Relaxed structures from a DFT study of CH3 adsorbed on Rh(211) precovered with 1.7 acac per nm²

They can include metastable forms and reference structures, such as a clean host or a free molecule. Learned potentials proposed many of the starting structures, and made any amorphous part.

A slab (C16H24O6Rh120), relaxed in rev-vdW-DF2 with the first 60 atoms held:
166
Lattice="13.4753 0 0 -2.6951 13.2031 0 0 0 25" pbc="T T F"
Rh 6.738 0 6
Rh -0.27 1.32 6
Rh 6.199 2.641 6
Rh -0.808 3.961 6
Rh 5.66 5.281 6
Rh -1.347 6.601 6
Rh 5.121 7.922 6
Rh -1.887 9.242 6
Rh 4.582 10.562 6
Rh -2.426 11.883 6
Rh 2.156 0.44 6.778
Rh 8.624 1.76 6.778
Rh 1.617 3.081 6.778
Rh 8.085 4.401 6.778
Rh 1.078 5.721 6.778
Rh 7.546 7.042 6.778
Rh 0.539 8.362 6.778
Rh 7.007 9.682 6.778
Rh 0 11.002 6.778
Rh 6.468 12.323 6.778
Rh 11.05 0.88 7.556
Rh 4.043 2.2 7.556
Rh 10.511 3.521 7.556
Rh 3.504 4.841 7.556
Rh 9.972 6.161 7.556
Rh 2.965 7.482 7.556
Rh 9.433 8.802 7.556
Rh 2.426 10.122 7.556
Rh 8.894 11.443 7.556
Rh 1.887 12.763 7.556
Rh 0 0 8.334
Rh 6.468 1.32 8.334
Rh -0.539 2.641 8.334
Rh 5.929 3.961 8.334
Rh -1.078 5.281 8.334
Rh 5.39 6.601 8.334
Rh -1.617 7.922 8.334
Rh 4.851 9.242 8.334
Rh -2.156 10.562 8.334
Rh 4.312 11.883 8.334
Rh 8.894 0.44 9.112
Rh 1.887 1.76 9.112
Rh 8.355 3.081 9.112
Rh 1.347 4.401 9.112
Rh 7.816 5.721 9.112
Rh 0.808 7.042 9.112
Rh 7.277 8.362 9.112
Rh 0.27 9.682 9.112
Rh 6.738 11.002 9.112
Rh -0.269 12.323 9.112
Rh 4.312 0.88 9.89
Rh 10.78 2.2 9.89
Rh 3.773 3.521 9.89
Rh 10.241 4.841 9.89
Rh 3.234 6.161 9.89
Rh 9.702 7.482 9.89
Rh 2.695 8.802 9.89
Rh 9.163 10.122 9.89
Rh 2.156 11.443 9.89
Rh 8.624 12.763 9.89
Rh 12.652 3.956 10.645
Rh 5.638 5.277 10.647
Rh 12.108 6.598 10.647
Rh 4.569 10.557 10.645
Rh 4.024 13.199 10.645
Rh 13.178 1.315 10.655
Rh 6.172 2.638 10.652
Rh 5.097 7.918 10.656
Rh 11.564 9.241 10.657
Rh 11.03 11.876 10.654
Rh 2.124 0.435 11.403
Rh 8.604 1.752 11.393
Rh 1.589 3.068 11.408
Rh 8.063 4.4 11.39
Rh 1.066 5.722 11.396
Rh 7.517 7.042 11.397
Rh 0.513 8.356 11.398
Rh 6.981 9.684 11.429
Rh -0.02 11 11.395
Rh 6.457 12.31 11.413
Rh 11.052 0.891 12.237
Rh 4.041 2.183 12.249
Rh 10.516 3.527 12.181
Rh 3.504 4.841 12.197
Rh 9.969 6.168 12.209
Rh 2.972 7.511 12.219
Rh 9.439 8.792 12.243
Rh 2.43 10.123 12.179
Rh 8.893 11.436 12.203
Rh 1.88 12.772 12.206
Rh 13.471 0.001 13.025
Rh 6.478 1.319 13.008
Rh 12.923 2.643 13.037
Rh 5.948 3.961 13.023
Rh -1.046 5.293 12.995
Rh 5.383 6.598 13.029
Rh -1.608 7.923 13.012
Rh 4.843 9.243 13.021
Rh -2.136 10.567 13.037
Rh 4.331 11.895 12.985
Rh 8.887 0.458 13.681
Rh 1.861 1.752 13.703
Rh 8.329 3.082 13.669
Rh 1.309 4.389 13.692
Rh 7.785 5.716 13.684
Rh 0.826 7.043 13.699
Rh 7.254 8.322 13.686
Rh 0.249 9.674 13.682
Rh -0.294 12.323 13.692
Rh 6.713 11.013 13.762
Rh 3.735 3.519 14.447
Rh 10.255 4.834 14.437
Rh 2.161 11.424 14.426
Rh 4.307 0.857 14.494
Rh 10.722 2.219 14.501
Rh 3.188 6.096 14.463
Rh 9.685 7.447 14.484
Rh 2.663 8.798 14.509
Rh 9.105 10.102 14.488
Rh 8.62 12.762 14.453
O 6.199 10.758 15.823
H 7.54 0.497 16.157
C 3.763 5.024 16.182
H -0.427 6.7 16.241
H -1.371 8.219 16.296
H 4.06 11.451 16.314
O 10.32 2.734 16.42
H 3.808 3.892 16.368
H 12.027 4.607 16.45
C 11.006 5.005 16.424
O 2.56 9.403 16.444
C 3.003 11.739 16.351
O 8.673 12.396 16.422
H 6.444 1.877 16.513
H 7.832 3.698 16.532
C 9.955 4.011 16.498
H 4.736 5.428 16.497
C 10.903 6.445 16.506
C 6.914 9.982 16.518
C 8.369 9.979 16.512
C 2.068 10.645 16.508
C 9.184 11.185 16.516
H -2.221 11.752 16.494
C 2.758 13.171 16.479
O 4.277 0.511 16.565
O 9.787 7.108 16.567
C 6.665 0.827 16.741
C -1.286 7.205 16.709
H 0.009 10.086 16.68
H 2.945 5.349 16.848
H 8.823 9.122 17.018
C 8.592 4.274 17.08
H 8.342 5.341 17.051
H 10.964 10.081 17.086
C 10.581 11.11 17.081
H 0.338 11.809 17.084
H 6.61 7.992 17.225
H 5.132 9.021 17.243
C 0.717 10.782 17.153
C 6.215 9.003 17.419
H 6.932 0.742 17.81
H -1.092 7.28 17.795
H 8.591 3.926 18.128
H 10.565 11.495 18.116
H 0.809 10.5 18.217
H 6.435 9.234 18.474

A slab (C16H24O6Rh120), relaxed in rev-vdW-DF2 with the first 60 atoms held:
166
Lattice="13.4753 0 0 -2.6951 13.2031 0 0 0 25" pbc="T T F"
Rh 6.738 0 6
Rh -0.27 1.32 6
Rh 6.199 2.641 6
Rh -0.808 3.961 6
Rh 5.66 5.281 6
Rh -1.347 6.601 6
Rh 5.121 7.922 6
Rh -1.887 9.242 6
Rh 4.582 10.562 6
Rh -2.426 11.883 6
Rh 2.156 0.44 6.778
Rh 8.624 1.76 6.778
Rh 1.617 3.081 6.778
Rh 8.085 4.401 6.778
Rh 1.078 5.721 6.778
Rh 7.546 7.042 6.778
Rh 0.539 8.362 6.778
Rh 7.007 9.682 6.778
Rh 0 11.002 6.778
Rh 6.468 12.323 6.778
Rh 11.05 0.88 7.556
Rh 4.043 2.2 7.556
Rh 10.511 3.521 7.556
Rh 3.504 4.841 7.556
Rh 9.972 6.161 7.556
Rh 2.965 7.482 7.556
Rh 9.433 8.802 7.556
Rh 2.426 10.122 7.556
Rh 8.894 11.443 7.556
Rh 1.887 12.763 7.556
Rh 0 0 8.334
Rh 6.468 1.32 8.334
Rh -0.539 2.641 8.334
Rh 5.929 3.961 8.334
Rh -1.078 5.281 8.334
Rh 5.39 6.601 8.334
Rh -1.617 7.922 8.334
Rh 4.851 9.242 8.334
Rh -2.156 10.562 8.334
Rh 4.312 11.883 8.334
Rh 8.894 0.44 9.112
Rh 1.887 1.76 9.112
Rh 8.355 3.081 9.112
Rh 1.347 4.401 9.112
Rh 7.816 5.721 9.112
Rh 0.808 7.042 9.112
Rh 7.277 8.362 9.112
Rh 0.27 9.682 9.112
Rh 6.738 11.002 9.112
Rh -0.269 12.323 9.112
Rh 4.312 0.88 9.89
Rh 10.78 2.2 9.89
Rh 3.773 3.521 9.89
Rh 10.241 4.841 9.89
Rh 3.234 6.161 9.89
Rh 9.702 7.482 9.89
Rh 2.695 8.802 9.89
Rh 9.163 10.122 9.89
Rh 2.156 11.443 9.89
Rh 8.624 12.763 9.89
Rh 6.18 2.637 10.645
Rh 12.113 6.596 10.645
Rh 5.099 7.917 10.647
Rh 11.569 9.239 10.647
Rh 4.03 13.198 10.645
Rh 13.186 1.314 10.654
Rh 12.639 3.956 10.655
Rh 5.633 5.279 10.652
Rh 4.558 10.558 10.656
Rh 11.025 11.882 10.657
Rh 2.137 0.437 11.395
Rh 8.613 1.748 11.413
Rh 1.585 3.075 11.403
Rh 8.065 4.393 11.393
Rh 1.05 5.709 11.408
Rh 7.524 7.04 11.39
Rh 0.527 8.363 11.396
Rh 6.978 9.683 11.397
Rh -0.027 10.997 11.398
Rh 6.442 12.324 11.429
Rh 11.049 0.874 12.203
Rh 4.036 2.21 12.206
Rh 10.512 3.532 12.237
Rh 3.502 4.824 12.249
Rh 9.977 6.168 12.181
Rh 2.965 7.482 12.197
Rh 9.43 8.808 12.209
Rh 2.433 10.152 12.219
Rh 8.9 11.432 12.242
Rh 1.891 12.764 12.179
Rh 0.021 0.005 13.037
Rh 6.487 1.333 12.985
Rh 12.932 2.641 13.025
Rh 5.938 3.96 13.008
Rh 12.384 5.284 13.037
Rh 5.409 6.602 13.023
Rh -1.585 7.934 12.995
Rh 4.844 9.239 13.028
Rh -2.147 10.563 13.012
Rh 4.305 11.884 13.021
Rh 1.862 1.761 13.692
Rh 8.348 3.099 13.681
Rh 1.322 4.393 13.703
Rh 7.79 5.723 13.669
Rh 0.77 7.029 13.692
Rh 7.246 8.357 13.684
Rh 0.286 9.684 13.699
Rh 6.715 10.963 13.686
Rh -0.29 12.315 13.682
Rh 8.87 0.45 13.762
Rh 4.317 0.862 14.427
Rh 3.196 6.16 14.447
Rh 9.715 7.475 14.437
Rh 10.776 2.2 14.453
Rh 3.767 3.498 14.494
Rh 10.183 4.86 14.501
Rh 2.649 8.737 14.463
Rh 9.146 10.087 14.484
Rh 2.124 11.438 14.51
Rh 8.566 12.742 14.487
O 8.357 0.195 15.824
H 7.005 3.133 16.163
C 3.222 7.665 16.183
H -0.965 9.339 16.241
H 6.218 0.888 16.315
H -1.909 10.858 16.295
C 5.16 1.176 16.352
O 10.832 1.836 16.422
O 9.778 5.375 16.42
H 3.269 6.534 16.368
C 10.467 7.645 16.424
O 2.021 12.043 16.444
C 4.225 0.082 16.509
C 11.344 0.625 16.515
H -0.061 1.192 16.488
C 4.916 2.608 16.48
H 5.909 4.516 16.508
H 7.29 6.344 16.531
C 9.414 6.652 16.498
H 11.486 7.247 16.451
H 4.195 8.071 16.498
C 10.364 9.086 16.506
C 6.379 12.625 16.52
C 7.833 12.622 16.513
O 3.74 3.151 16.565
O 9.248 9.749 16.567
C 6.127 3.466 16.742
C -1.825 9.845 16.709
H -0.529 12.726 16.682
H 2.403 7.989 16.848
H 8.288 11.765 17.019
C 12.742 0.55 17.077
H 2.495 1.246 17.086
C 8.052 6.917 17.081
H 7.804 7.984 17.055
H 10.429 12.725 17.083
C 2.874 0.219 17.154
H 6.061 10.632 17.21
H 4.596 11.678 17.264
C 5.681 11.646 17.423
H 6.39 3.387 17.812
H -1.631 9.921 17.794
H 12.728 0.937 18.111
H 8.05 6.565 18.128
H 0.271 13.141 18.218
H 5.922 11.86 18.477

A slab (C16H24O6Rh120), relaxed in rev-vdW-DF2 with the first 60 atoms held:
166
Lattice="13.4753 0 0 -2.6951 13.2031 0 0 0 25" pbc="T T F"
Rh 6.738 0 6
Rh -0.27 1.32 6
Rh 6.199 2.641 6
Rh -0.808 3.961 6
Rh 5.66 5.281 6
Rh -1.347 6.601 6
Rh 5.121 7.922 6
Rh -1.887 9.242 6
Rh 4.582 10.562 6
Rh -2.426 11.883 6
Rh 2.156 0.44 6.778
Rh 8.624 1.76 6.778
Rh 1.617 3.081 6.778
Rh 8.085 4.401 6.778
Rh 1.078 5.721 6.778
Rh 7.546 7.042 6.778
Rh 0.539 8.362 6.778
Rh 7.007 9.682 6.778
Rh 0 11.002 6.778
Rh 6.468 12.323 6.778
Rh 11.05 0.88 7.556
Rh 4.043 2.2 7.556
Rh 10.511 3.521 7.556
Rh 3.504 4.841 7.556
Rh 9.972 6.161 7.556
Rh 2.965 7.482 7.556
Rh 9.433 8.802 7.556
Rh 2.426 10.122 7.556
Rh 8.894 11.443 7.556
Rh 1.887 12.763 7.556
Rh 0 0 8.334
Rh 6.468 1.32 8.334
Rh -0.539 2.641 8.334
Rh 5.929 3.961 8.334
Rh -1.078 5.281 8.334
Rh 5.39 6.601 8.334
Rh -1.617 7.922 8.334
Rh 4.851 9.242 8.334
Rh -2.156 10.562 8.334
Rh 4.312 11.883 8.334
Rh 8.894 0.44 9.112
Rh 1.887 1.76 9.112
Rh 8.355 3.081 9.112
Rh 1.347 4.401 9.112
Rh 7.816 5.721 9.112
Rh 0.808 7.042 9.112
Rh 7.277 8.362 9.112
Rh 0.27 9.682 9.112
Rh 6.738 11.002 9.112
Rh -0.269 12.323 9.112
Rh 4.312 0.88 9.89
Rh 10.78 2.2 9.89
Rh 3.773 3.521 9.89
Rh 10.241 4.841 9.89
Rh 3.234 6.161 9.89
Rh 9.702 7.482 9.89
Rh 2.695 8.802 9.89
Rh 9.163 10.122 9.89
Rh 2.156 11.443 9.89
Rh 8.624 12.763 9.89
Rh 13.188 1.319 10.649
Rh 12.117 6.595 10.649
Rh 5.104 7.918 10.65
Rh 11.565 9.233 10.647
Rh 11.027 11.88 10.643
Rh 6.714 0.008 10.658
Rh 6.183 2.644 10.654
Rh 12.643 3.959 10.654
Rh 5.642 5.279 10.657
Rh 4.559 10.563 10.65
Rh 2.14 0.434 11.389
Rh 8.599 1.786 11.441
Rh 1.593 3.083 11.397
Rh 8.058 4.41 11.437
Rh 1.06 5.715 11.389
Rh 7.526 7.025 11.43
Rh 0.525 8.357 11.39
Rh 6.989 9.669 11.388
Rh -0.029 10.993 11.394
Rh 6.44 12.325 11.392
Rh 11.057 0.878 12.2
Rh 4.048 2.206 12.2
Rh 10.524 3.52 12.233
Rh 3.509 4.866 12.22
Rh 9.979 6.148 12.185
Rh 2.97 7.48 12.191
Rh 9.435 8.8 12.229
Rh 2.428 10.13 12.216
Rh 8.893 11.443 12.178
Rh 1.889 12.755 12.244
Rh 6.474 1.339 13.027
Rh -0.523 2.646 13.018
Rh 5.913 3.968 13
Rh 12.381 5.275 13.046
Rh 5.396 6.614 13.024
Rh -1.591 7.919 13.006
Rh 4.848 9.253 13.001
Rh 11.309 10.564 13.011
Rh 4.319 11.887 13.024
Rh -2.682 13.201 13.009
Rh 8.848 0.425 13.679
Rh 1.835 1.744 13.668
Rh 8.363 3.061 13.744
Rh 1.351 4.412 13.697
Rh 0.766 7.012 13.679
Rh 7.267 8.401 13.686
Rh 0.216 9.678 13.676
Rh 6.699 10.989 13.674
Rh -0.289 12.305 13.685
Rh 7.762 5.763 13.863
Rh 2.625 8.754 14.442
Rh 8.561 12.725 14.437
Rh 4.247 0.864 14.456
Rh 10.815 2.15 14.461
Rh 3.676 3.444 14.485
Rh 10.294 4.745 14.506
Rh 3.21 6.155 14.492
Rh 9.754 7.571 14.453
Rh 9.122 10.152 14.476
Rh 2.117 11.431 14.484
O 8.628 3.902 15.741
H 6.096 3.357 15.873
C 7.655 4.821 15.881
C 7.933 6.219 16.04
O 10.388 6.244 16.016
H 5.587 8.815 16.018
H -1.966 12.733 16.036
C 3.584 2.195 16.198
H 5.546 5.013 16.326
O 3.77 6.881 16.306
O 9.66 10.833 16.31
H 4.005 1.132 16.352
C 6.36 4.279 16.412
H 7.076 6.807 16.382
C 9.226 6.833 16.354
C 3.559 8.199 16.359
C 9.471 12.153 16.36
O 11.008 1.812 16.523
H 2.538 2.14 16.531
C 2.186 8.642 16.545
O 2.38 11.061 16.538
C 8.1 12.609 16.539
C 10.31 0.75 16.731
H 13.166 0.843 16.692
C 4.76 9.034 16.714
C 1.678 9.985 16.684
H 4.531 10.106 16.682
C 10.68 12.97 16.724
H 1.466 7.844 16.757
H -0.396 9.321 16.783
H -0.158 11.099 16.834
H 7.377 11.815 16.752
H 4.185 2.799 16.897
H 8.251 0.098 16.981
H 8.509 1.884 16.996
C 0.249 10.131 17.151
C 8.921 0.912 17.293
H 10.222 8.4 17.445
H 6.5 4.029 17.48
C 9.299 7.808 17.498
H 8.443 8.495 17.482
H 5.083 8.759 17.735
H -2.482 12.688 17.746
H 0.245 10.095 18.255
H 8.994 0.885 18.395
H 9.288 7.251 18.452
